crystal, symmetry, case, method, remark, result
cubic BAs, F-43m, "interstitial Zn, in the lowest form on its migration path", HSE06, not checked against measurements, "principal value of the isotropic elastic dipole tensor, P, for q = +2 and EF = E_VBM (positive = expansive) 14.8 eV"
LiIr3, Imm2, -, LAK, not checked against measurements, G/A (ballistic) across (111) 1.08 ×10¹⁵ S/m²; orientation-averaged ballistic conductance per unit area 0.955 ×10¹⁵ S/m²
bare Cu(100) slab, -, "Si atom (in C6H16NSi; bonded to 2 H and N, and to 4 Cu of the surface) of reacted SiH3(NiPr2) (split into C6H16NSi (on Cu) and H (on Cu)), coverage 0.99 per nm²", PBEsol ΔSCF on r²SCAN+rVV10 geometries, "its lab check passed, but had no case like this; other products may be lower", "binding energy of the Si 2p3/2 photoemission line (zero at the Fermi level, calibrated using one measured line) 100.18 eV"
"Pca2₁ HfO2 with 6.25% Ag on cation sites, compensated by vacancies on 4.69% of O sites", -, "stress-free, one quasi-random Hf30Ag2O61 cell", HSE06, not checked against measurements, theoretical band gap Eg (counting any defect levels) 4.03 eV
amorphous In-Ga-Zn oxide (In:Ga:Zn = 4:1:1), -, "O atom (of a hydroxyl; neighbours Zn at 2.12 Å (which has 5 O), In at 2.18 Å (5 O), In at 2.34 Å (6 O); H at 0.987 Å; 0.99 Å from the defect) at interstitial H (charge +1; as a hydroxyl; nearest metals In at 2.5 Å, Zn at 2.5 Å, In at 2.6 Å, In at 2.8 Å and In at 3.0 Å)", r²SCAN with half a core hole, such values missed their lab check; a learned potential made the glass, O K-edge onset energy relative to that of the same atom in the defect-free cell 2.10 eV; change in oxygen K-edge X-ray absorption centroid energy from that of the same atom without the defect 1.14 eV
(dimethylamino)trimethylsilane adsorbed on clean Au(111), -, "coverage 0.86 per nm², intact", r²SCAN+rVV10, the real surface's reconstruction is left out, net Bader charge of the adsorbate 0.12 e; change in work function on adsorption (ΔΦ) -0.98 eV
stibnite Sb2S3, Pnma, "Sn on S's site, on the 4c site with 3 Sb neighbours at a mean 2.75 Å", DD-RSH-CAM, -, (4+/2+) charge transition level above the VBM 0.87 eV; (4+/2+) charge transition level below the CBM 0.95 eV; (2+/0) charge transition level above the VBM 0.87 eV; (2+/0) charge transition level below the CBM 0.95 eV; (0/2−) charge transition level above the VBM 1.42 eV; (0/2−) charge transition level below the CBM 0.39 eV
"threefold-coordinated Ge with a dangling bond, bonded to two Ge and one Si, near the interface of SiO2 on strain-relaxed Si0.25Ge0.75(001)", -, "0.5 Å into the Si0.25Ge0.75 from interface 2, total charge -1, reaction: Ge-H + H in a bond of the channel → bare Ge + H2", HSE06, one path at one site in one model; the bonds that change differ from those named; the products have a lower arrangement; this method missed its lab check, "back-reaction barrier, Eb,rev 0.38 eV; energy change of the reaction (products minus reactants) 0.75 eV"
a-InGaZnO (In:Ga:Zn = 3:1:1), -, "O atom (bonded to 3 In; 3.68 Å from the defect) at interstitial H (charge -1; as a hydroxyl; nearest metals Zn at 2.4 Å, In at 2.6 Å, Ga at 2.6 Å, In at 2.7 Å and In at 2.9 Å)", r2SCAN, "such values missed their lab check; a learned potential made the glass; metals trap two of the electrons, and in HSE06 such forms are almost never as stable as charge +1; includes a lasting rearrangement of the glass", ¹⁷O C_Q 4.63 MHz; electric-field-gradient (EFG) asymmetry η 0.34
a shorted capacitor of polar (Pca21) ZrO2 (001) between Ti-ended TiN(111) electrodes, -, "8 cation planes thick, rock-salt TiN strained to fit the film, abrupt single-domain model, polarization counted from cubic fluorite, with 1 O added for each outermost cation at its top interface, polarized toward the top interface", LDA on r²SCAN+rVV10 geometries, "not checked against measurements; a band edge is near the Fermi level in r2SCAN+rVV10, so carriers may spill into the film in the reference capacitor; electrons in the film probably pin an interface's barrier in the reference capacitor", "ΔΦBn (top interface, vs. stoichiometric interface) 0.74 eV"
bixbyite In2O3, -, "interstitial Ni atom, charge +2, 2 unpaired electrons, no free-carrier scattering, 1e20 defects/cm³", HSE06 (partly with r²SCAN force constants) + T-matrix and Boltzmann transport, the same calculation in r2SCAN missed its lab check on dopants that give free carriers; the defect's scattering is probably a little low; leaves out scattering by the defect's spin or reorientation, average phonon-defect scattering rate at 0.5 THz due to force-constant changes only 0.029 ns⁻¹; average phonon-defect scattering rate at 1 THz due to force-constant changes only 0.55 ns⁻¹; average phonon-defect scattering rate at 1.5 THz due to force-constant changes only 3.5 ns⁻¹; average phonon-defect scattering rate at 2 THz due to force-constant changes only 15 ns⁻¹; average phonon-defect scattering rate at 3 THz due to force-constant changes only 82 ns⁻¹; average phonon-defect scattering rate at 4 THz due to force-constant changes only 100 ns⁻¹
W(110)/w-AlN(0001)/W(110) capacitor in short circuit, -, "8 cation planes thick, bcc W strained to fit the film, abrupt single-domain model, polarized from bottom to top, with one N vacancy in the layer of cation plane 4 from the bottom, one per 42 Å², neutral cell", PBEsol with a finer k-mesh on r²SCAN+rVV10 geometries, not checked against measurements, uncorrected E_vac relative to N2 at 0 K 5.40 eV
interstitial H in amorphous Sn-Zn-O with an Sn/Zn atomic ratio of 1/2, -, mean over O sites bonded to 1 Sn + 2 Zn, r2SCAN, a learned potential made the glass; not checked against measurements, "energy relative to the average O site, charge +1 -0.23 eV"
amorphous InZnO_x (In/Zn = 2/1), -, "O atom (bonded to 2 In and 2 Zn; 2.51 Å from the defect) at interstitial H (charge -1; as a hydroxyl; nearest metals Zn at 2.5 Å, Zn at 2.6 Å, Zn at 2.6 Å, In at 2.7 Å and In at 2.8 Å)", r2SCAN, "not checked against measurements; a learned potential made the glass; it may ionize in a larger cell; metals trap two of the electrons, and in HSE06 such forms are almost never as stable as charge +1; without the cell's charged background, about 0.2 eV higher per unit of positive charge; with the core hole its sign may differ", "initial-state O 1s core-level binding energy shift relative to the O average in the defect-free film 0.15 eV; ΔEB(O 1s, initial state) with respect to the same site in the defect-free cell -0.12 eV"
a-InGaZnO (In:Ga:Zn = 2:1:3), -, "10 non-hydroxyl O atoms (those within 4 Å of the defect) at interstitial H (charge +1; as a hydroxyl; nearest metals Ga at 2.4 Å, Zn at 2.6 Å, Zn at 2.7 Å, In at 2.7 Å and Ga at 3.0 Å)", r2SCAN, "not checked against measurements; a learned potential made the glass; without the cell's charged background, about 0.2 eV higher per unit of positive charge", site-averaged initial-state O 1s CLBE shift relative to the same sites without the defect 0.10 eV
EtCp–SiI bond scission in adsorbed cyclo[C(CH2CH3)(SiI)CHCHCHCH] on Co/Si-terminated CoSi2(110) (both fragments adsorbed), -, -, r²SCAN+rVV10//rev-vdW-DF2, "the same calculation in rev-vdW-DF2 missed its lab check; the barrier may be too low, as DFT didn't follow the whole path", forward activation barrier from the adsorbed reactant 0.81 eV
breakup of adsorbed acac into adsorbed CH3C(O)CHC(CH2)O and adsorbed H on the Al-terminated NiAl(100) facet, -, acac: acetylacetonate, r²SCAN+rVV10//rev-vdW-DF2, not checked against measurements, "reaction energy E_rxn, non-interacting separate adsorbates -0.97 eV"
Ga2O3 with an amorphous structure, -, "Ga atom (bonded to 4 O at 1.78 to 1.94 Å), defect-free, quenched sample 5", HSE06 on r²SCAN geometries, "such values missed their lab check; a learned potential made the glass; the sign means little, as η is near 1", ⁷¹Ga NMR quadrupolar coupling parameter C_Q -28.0 MHz
atomic Cl adsorbed on Al-terminated Al3Ti(110) precovered with 11.4 Cl per nm², -, 1.4 nm² cell, r²SCAN+rVV10//rev-vdW-DF2, the same calculation in rev-vdW-DF2 missed its lab check on clean surfaces; the surface itself rearranges; the layer rearranges into a lower form than its reference; an adsorbed state may be short-lived; may include a further rebuilding of the surface, energy of adsorption (negative = exothermic) -3.03 eV; ΔΔE_ads vs. clean surface (positive = weaker binding) 0.71 eV
atomic Br adsorbed on Al-terminated Al3Ta(110) precovered with 8.6 C per nm², -, 1.4 nm² cell, rev-vdW-DF2, this method missed its lab check on clean surfaces; the surface itself rearranges; the layer rearranges into a lower form than its reference; the layer has a lower arrangement that the search missed; may include a further rebuilding of the surface, energy of adsorption (negative = exothermic) -3.93 eV
4H-SiC, -, "substitutional Mg impurity at the Si site complexed with a C self-interstitial, on the quasi-cubic site of Si, net spin 1 μB at charge -1 and 0 μB at charge -2", r2SCAN, -, offset ΔQ of the potential energy curve minima for charge states -1 and -2 0.84 amu^½ Å; maximum atomic displacement between charge states -1 and -2 0.08 Å
a-InGaZnO (In:Ga:Zn = 1:2:1), -, "Ga atom (bonded to 5 O; 3.85 Å from the defect) at an O vacancy holding one H (charge +1; as H on metal; the missing O was bonded to 1 In and 2 Ga; nearest metals Ga at 1.8 Å, Ga at 2.2 Å, In at 3.3 Å, In at 3.4 Å and Ga at 3.5 Å)", r2SCAN, "such values missed their lab check; a learned potential made the glass; the sign means little, as η is near 1", ⁷¹Ga NMR quadrupolar coupling parameter C_Q 21.8 MHz; electric-field-gradient (EFG) asymmetry η 0.98
pristine (101) facet of anatase TiO2, -, "surface O atom (bonded to 2 Ti, and to Hf of the adsorbate; 0.1 Å above the adsorbate-free surface's top heavy atom; one of 2 alike) beside intact adsorbed HfI4, coverage 0.86 per nm²", r²SCAN+rVV10, -, shortest O–Ti bond 1.94 Å; longest O–Ti bond length 2.03 Å; O–Hf(ads) bond length 2.07 Å
bare Pd(111) slab, -, "C atom (in C5O5W; bonded to O and W; one of 2 alike) of reacted W(CO)6 (split into C5O5W (on Pd) and CO (on Pd)), coverage 0.95 per nm²", PBEsol ΔSCF on r²SCAN+rVV10 geometries, "its lab check passed, but had no case like this; other products may be lower", "binding energy of the C 1s photoemission line (zero at the Fermi level, calibrated using one measured line) 285.68 eV"
5-coordinated surface site of ScF3 (100), -, "reaction Sc* + NMe3(g) → Sc(NMe3)* at a top Sc atom (originally bonded to 5 F), 1.62 nm² cell", r²SCAN+rVV10, not checked against measurements; includes a rearrangement of the surface, reaction energy for uptake of the ligand -1.79 eV
Si, "Fd-3m, no. 227", "Se on Si's site at the perfect 60° dislocation, Burgers vector 1/2⟨110⟩, line along ⟨110⟩, glide plane (111), core structure: glide set, with a 5/7 ring and its core atoms paired along the line, one defect per 15.4 Å of line", HSE06 on r²SCAN geometries, the same calculation in r2SCAN missed its lab check, "defect–dislocation binding energy at midgap EF, q = 0 at the core and q = +1 in the bulk, positive for attraction 1.29 eV; Eb to the dislocation (q = 0, Eb > 0 attractive) 1.63 eV"
OH-functionalized amorphous InGaZnO4 (6.9 groups/nm²), -, "reaction O-H* + SiHCl3 → O-SiHCl2* + HCl (first ligand exchange), 1.16 nm² cell", RPBE//r²SCAN+rVV10, r2SCAN+rVV10 missed its lab check on barriers; a higher saddle may lie on the way; one patch of a glass that a learned potential made; other bonds change too, intrinsic activation energy (adsorbed state to transition state) -0.25 eV
amorphous InZnO_x (In/Zn = 1/3), -, "In atom (bonded to 5 O; to 6 O without the defect; 2.65 Å from the defect) at an O vacancy holding two H (charge +2; as one H on metal and a hydroxyl; the missing O was bonded to 3 In and 1 Zn; nearest metals Zn at 1.7 Å, In at 2.0 Å, In at 2.6 Å, In at 3.0 Å and In at 3.6 Å)", LAK on r²SCAN geometries, "such values missed their lab check, which had only other elements; a learned potential made the glass; the sign means little, as η is near 1", ¹¹⁵In NMR quadrupolar coupling parameter C_Q 189 MHz
polar orthorhombic (Pca21) ZrO2 with N on 3.12% of the anion sites and compensating vacancies on 1.56% of the O sites, -, "clamped to the polar phase's (111) plane at +2% biaxial strain, in its own lowest orientation, Zr32O61N2 cell", HSE06 on r²SCAN+rVV10 geometries, not checked against measurements, "top of the occupied states relative to that of the polar orthorhombic Pca2_1 film, anion-aligned 0.00 eV; ΔEC relative to the polar Pca21 film (aligned at the anions) 0.00 eV"
interstitial hydrogen close to the interface between SiO2 and GaN(1-100), -, "2.1 Å into the amorphous SiO2 from interface 1, bonded to 1 O at charge +1, bonded to 1 Ga at charge -1, Fermi level at the VBM of GaN, against H2 molecules", r2SCAN, "one site in one model; the H stays a proton, with its electrons on the stack's own atoms; not checked against measurements", formation energy (q = 0) 1.13 eV
MIM structure with a monoclinic HfO2(010) dielectric and TiN(001) electrodes, -, N atom (bonded to 6 Ti at 2.02 to 2.15 Å; 3.0 Å from the defect's centre; 2.1 Å into the electrode from the electrode's outer plane) at C on N's site (in the electrode's outer plane) in a stack, LAK ΔSCF on r²SCAN geometries, "atoms' shifts narrowly missed their lab check; one small model of the interface; the stack has a lower, rebuilt form", "N 1s CEBE (zero at EF, scale calibrated to one measured line) 397.12 eV; N 1s CLS vs. the average BE in the defect-free electrode interior 0.15 eV"
bare Ti(0001), -, "O atom (bonded to 3 Ti of the surface; one of 2 alike) of reacted RuO4 (split into ORu (on Ti) and 3 × O (on Ti)), coverage 0.84 per nm²", r²SCAN ΔSCF on r²SCAN+rVV10 geometries, "its lab check passed, but had no case like this; other products may be lower", "binding energy of the O 1s photoemission line (zero at the Fermi level, calibrated using one measured line) 530.42 eV"